Computed values

wurtzite GaN (P63mc), Ta on Ga's site, charge +1, spin 1/2, about Cs symmetry, nucleus: Ga with 4 N at 1.92 to 1.96 Å, 3.27 Å from the atom with the most spin, mean of 2 alike | DD-PBE0 on HSE06 geometries (remark: the isotropic part lacks core polarization) | isotropic hf interaction constant a of ⁶⁹Ga 143 MHz | Ga-69 dipolar hyperfine constant A_dip (A∥ = A_iso + 2A_dip) 5.32 MHz
beta-Ga2O3 (C2/m), Be on Ga's site next to F on O's site, charge +1, spin 1/2, on the Ga site with 4 O at a mean 1.84 Å and the O site with 3 Ga at a mean 1.91 Å, about C1 symmetry, nucleus: Ga with 4 O at 1.83 to 1.87 Å, 3.25 Å from the atom with the most spin | r²SCAN on HSE06 geometries (remark: the isotropic part lacks core polarization; in a test radical the isotropic part was over 25% off the all-electron value) | isotropic hf interaction constant a of ⁶⁹Ga -31.3 MHz | Ga-69 dipolar hyperfine constant A_dip (A∥ = A_iso + 2A_dip) 0.74 MHz
zinc-blende GaAs (F-43m), interstitial Fe, charge +2, spin 2, about C3v symmetry, nucleus: Ga with 4 As at 2.44 to 2.51 Å, 5.12 Å from the atom with the most spin | r²SCAN on HSE06 geometries (remark: the isotropic part lacks core polarization; in a test radical the isotropic part was over 25% off the all-electron value) | isotropic hf interaction constant a of ⁶⁹Ga -16.4 MHz | Ga-69 dipolar hyperfine constant A_dip (A∥ = A_iso + 2A_dip) -0.35 MHz